First-principles data

HISS run on monoclinic Cd₂Mg₂Se₃Te in C2, monoclinic, substitutional sulfur on the selenium site (site 2 of 2), site fraction 1/12 finished: calculated largest energy gap near the Fermi level = 2.781 eV, calculated E_gap (HOMO-LUMO) = 2.781 eV